First-principles data

* Pd3Ag8(1 0 0) surface (C2/m), t_film = 8.6 Å: r²SCAN DOS within ~0.2 eV of EF 0.248 states/eV per atom
* RhTe6Cl3 (R-3c), Br atom occupying a Cl lattice site, sublattice concentration 1/12: r2SCAN+D3(BJ) lattice parameter a 14.44 Å, unit cell dimension c 9.713 Å, mean dopant-site bond length (CN = 2) 2.921 Å, relative change in volume per atom 0.537 %
* YLu3Si4 (Cm): r²SCAN formation energy -0.9 eV per atom
* orthorhombic cobalt diselenide (Pnnm), Al atom occupying a Co lattice site, sublattice concentration 1/8: optPBE-vdW DOS within ~0.4 eV of EF 0.706 states/eV per atom
* Lu5Sn3O (Fmmm), neutral O vacancy, periodic cell with 36 atoms: r²SCAN DOS within ~0.4 eV of EF 0.556 states/eV per atom
* gamma′-trinickel aluminide (Pm-3m), Au atom occupying an Al lattice site, sublattice concentration 1/8: PBEsol substitution energy E_sub 2.6 eV
* SrSn5(0 1 0) surface (Immm), t_film = 6.9 Å: LDA (remark: doubtful) DOS within ~0.2 eV of EF 0.571 states/eV per atom
* ordered In0.8Al0.2As0.6Sb0.4 (R3m), Te atom occupying a Sb lattice site (next to 4 In), sublattice concentration 1/8: HSE06 substitution energy E_sub 0.1 eV